Computed values

When one Cl2 molecule in organosilicate glass (SiCOH) with two methyl groups to three Si (modelled as Si27C18O45H54) (at one cell's bottleneck, centred 1.84 Å from the nearest atom of the undisturbed glass, closest contact Cl to H 2.53 Å) is calculated with rev-vdW-DF2 on r²SCAN+rVV10 geometries (remark: not checked against measurements; the glass is a bond-switching model; for the intact gas, which may also react with the glass; a lower path may be missing), the permeation activation energy EP (maximum along the most favorable pathway through the glass, measured from the free gas) is 0.44 eV and the migration barrier from the lowest-energy site to the highest saddle point on the most favorable path through the glass is 0.90 eV. We ran r²SCAN+rVV10 on one HCl molecule in hydrogenated amorphous silicon carbide (SiC:H) with 42% H (modelled as Si40C44H60) (at one cell's bottleneck, centred 1.48 Å from the nearest atom of the undisturbed glass, closest contact H to H 0.96 Å) (remark: not checked against measurements; the glass is a bond-switching model; for the intact gas, which may also react with the glass; the gas reacts beyond the saddle) and found that its permeation activation energy EP (maximum along the most favorable pathway through the glass, measured from the free gas) is 2.41 eV, its migration barrier from the lowest-energy site to the highest saddle point on the most favorable path through the glass is 2.17 eV and its zero-point vibrational energy correction to the permeation barrier height is 0.04 eV. We ran rev-vdW-DF2 on r²SCAN+rVV10 geometries on one Cl2 molecule in amorphous silicon oxycarbide with 9% C and no H (modelled as Si42C10O64) (at one cell's bottleneck, in a ring of 9 Si and 9 O atoms, centred 2.43 Å from the nearest atom of the undisturbed glass, closest contact Cl to O 2.63 Å) (remark: not checked against measurements; the glass is a bond-switching model; for the intact gas, which may also react with the glass) and found that its permeation activation energy EP (maximum along the most favorable pathway through the glass, measured from the free gas) is 0.85 eV and its migration barrier from the lowest-energy site to the highest saddle point on the most favorable path through the glass is 1.41 eV. When one NH3 molecule in SiO2 in non-crystalline form (one amorphous cell, at its Si9O9 ring bottleneck, nearest atom 2.48 Å from the center in the gas-free matrix, minimum penetrant–matrix distance H–O 2.27 Å) is calculated with r²SCAN+rVV10 (remark: not checked against measurements; a learned potential made the glass), the permeation activation energy EP (maximum along the most favorable pathway through the glass, measured from the free gas) is -0.05 eV, the migration barrier from the lowest-energy site to the highest saddle point on the most favorable path through the glass is 0.76 eV and the zero-point vibrational energy correction to the permeation barrier height is 0.07 eV. When one Xe atom in phosphosilicate glass (PSG) with P:Si = 1:8 (Si32P4O74 model) (at one cell's limiting aperture, a ring window of 11 Si, 1 P and 12 O atoms, centered 2.09 Å from the closest atom of the undeformed glass, nearest contact Xe–O 2.76 Å) is calculated with r²SCAN+rVV10 (remark: not checked against measurements; the glass is a bond-switching model), the permeation activation energy EP (maximum along the most favorable pathway through the glass, measured from the free gas) is 2.00 eV, the migration barrier from the lowest-energy site to the highest saddle point on the most favorable path through the glass is 2.34 eV and the zero-point vibrational energy correction to the permeation barrier height is 0.01 eV. We ran PBE0-D3(BJ) on r²SCAN+rVV10 geometries on one NH3 molecule in Si28B24N54C8H10 model of amorphous SiBCN with 8 at.% hydrogen (single-cell bottleneck, center-to-nearest-atom distance 1.47 Å in the pristine glass, closest approach 1.93 Å between H and N) (remark: not checked against measurements; the glass is a bond-switching model; for the intact gas, which may also react with the glass; the gas only turns or shifts at the saddle; counted from a lower form of the glass; a lower path may be missing) and found that its permeation activation energy EP (maximum along the most favorable pathway through the glass, measured from the free gas) is 2.29 eV and its migration barrier from the lowest-energy site to the highest saddle point on the most favorable path through the glass is 3.73 eV. When one CH4 molecule in hydrogenated amorphous silicon carbonitride (SiCN:H) with 21% H (modelled as Si46N32C26H28) (at one cell's bottleneck, in a ring of 8 Si, 4 C and 4 N atoms, centred 1.51 Å from the nearest atom of the undisturbed glass, closest contact H to H 1.81 Å) is calculated with rev-vdW-DF2 on r²SCAN+rVV10 geometries (remark: not checked against measurements; the glass is a bond-switching model; for the intact gas, which may also react with the glass), the permeation activation energy EP (maximum along the most favorable pathway through the glass, measured from the free gas) is 2.57 eV and the migration barrier from the lowest-energy site to the highest saddle point on the most favorable path through the glass is 2.95 eV.